Crystal  Case  Method  Remark  Result
beta-Si₃N₄  P-on-N substitution, charge +2, on the N site with 3 Si at 1.73 Å  DFT-r2SCAN  -  net Bader charge of one nitrogen atom located 1.8 Å from the centre of the defect -2.15 e; mean Bader charge on 3 Si atoms at 2.2 Å from the defect centre 2.98 e; mean Bader charge on 3 N atoms at 2.8 Å from the defect centre -2.30 e; mean Bader charge on 3 Si atoms at 3.0 Å from the defect centre 3.06 e; mean Bader charge on 3 N atoms at 3.0 Å from the defect centre -2.31 e; mean Bader charge on 3 N atoms at 3.2 Å from the defect centre -2.30 e
(101) face of alpha-cristobalite SiO₂ carrying 4.9 hydroxyls per square nanometre as single silanols  N atom (in C4H11N2, which has no bond to the surface; bonded to H and 2 C; donating an H bond to O; N-C 1.32 to 1.46 Å) of reacted N,N'-dimethylacetamidine (turned into C4H11N2 (with H from the slab, with no bond to the surface)), coverage 0.61 per nm²  r2SCAN on r2SCAN+rVV10 geometries  other products may be lower  ground-state Bader charge of N -1.36 e; final-state partial charge on N from Bader analysis, including the charge of the core hole -1.28 e; ΔN_Bader of the adsorbate (core-hole state minus ground state, overestimates charge transfer) 0.11